compound, space group, system, functional, reduction limit against Ca [V], capacity for Ca of the first step of reduction [mAh/g], oxidation limit against Ca [V], capacity for Ca of the first step of oxidation [mAh/g]
Pd2CaSi2, #139, metal: Ca, DFT-r2SCAN, 0.50, 116, 1.01, 116